First-principles data

a shorted capacitor of polar (Pca21) ZrO2 (001) between W(110) electrodes, 8 cation planes thick, bcc W strained to fit the film, abrupt single-domain model, polarization counted from cubic fluorite, polarized from bottom to top, with one O moved from the film's outermost layer into the electrode at the bottom interface, one per 80 Å², neutral cell, planes counted from the interface that the polarization points away from by r2SCAN+rVV10 (remark: not checked against measurements) → band shift due to the defect at cation plane 7, relative to EF 0.01 eV, band shift due to the defect at cation plane 8, relative to EF 0.00 eV
argutite (GeO2), Ir_Ge center, charge +1, spin 1, about D2h symmetry, nucleus: Ge with 6 O at 1.87 to 1.95 Å, 3.47 Å from the atom with the most spin, mean of 4 alike by r2SCAN on HSE06 geometries (remark: the isotropic part lacks core polarization) → ⁷³Ge isotropic HF parameter a 1.13 MHz, ⁷³Ge dipolar hyperfine constant T (A∥ = a_iso + 2T) -0.03 MHz
hexagonal La2O3 [P-3m1], Ge on La's site, net spin 0 μB at charge +1 and 1 μB at charge 0 by r2SCAN + one-dimensional multiphonon theory with HSE06 coupling (remark: one charge is never the lowest (negative U); the host also self-traps holes; such values missed their lab check badly, and real capture can be far faster) → hole capture cross section by direct multiphonon emission at 300 K for the defect in charge state 0 6.3e-19 cm²
4H-SiC, Ti_Si-Ga_Si, 4H polytype, charge 0, spin 1/2, on the hexagonal site of Si and the quasi-cubic site of Si, about Cs symmetry, nucleus: Si with 4 C at 1.85 to 1.90 Å, 1.85 Å from the atom with the most spin, mean of 2 alike by PBEsol on HSE06 geometries (remark: probably depends on the cell's size) → N↑ − N↓ in the atom's Voronoi cell 0.003 electrons
monoclinic Hf0.75Zr0.25O2, space group P21/c, doped with barium (6.25% of cation sites) and containing 3.12% compensating oxygen vacancies, fully relaxed Hf23Zr7Ba2O62 supercell, one special quasi-random structure by HSE06 on r2SCAN+rVV10 geometries (remark: not checked against measurements) → HOMO energy relative to the polar Pca2_1 phase, anion-aligned -0.01 eV, CBO with respect to the polar Pca21 phase, aligned at the anions 0.14 eV
wurtzite AlN, Na_Al center, charge 0, spin 1, about Cs symmetry, nucleus: Al with 4 N at 1.87 to 1.91 Å, 1.91 Å from the atom with the most spin, mean of 2 alike by DD-PBE0 on HSE06 geometries (remark: the isotropic part lacks core polarization) → ²⁷Al isotropic hyperfine coupling constant -12.0 MHz, b(²⁷Al) = (A∥ − A_iso)/2 0.53 MHz
gaseous CoCl2(PH3), name: dichloro(phosphine)cobalt by binary-encounter-Bethe (BEB) theory on G0W0 levels//ωB97X-D3(BJ) (remark: not checked against measurements) → σ_ion (total, electron impact, 70 eV) 14.4 Å², σ_ion (total, electron impact, 100 eV) 14.1 Å², σ_ion (total, electron impact, 200 eV) 11.6 Å², σ_ion (total, electron impact, 500 eV) 7.07 Å², σ_ion (total, electron impact, 1000 eV) 4.37 Å²
HCO on EtCp-precovered Ir(111) (1.9 EtCp/nm²), surface cell area 1.61 nm² by rev-vdW-DF2 (remark: this method missed its lab check on clean surfaces; the clean surface's cell may differ in width) → change in adsorption energy relative to the clean surface (positive = weaker binding) 0.11 eV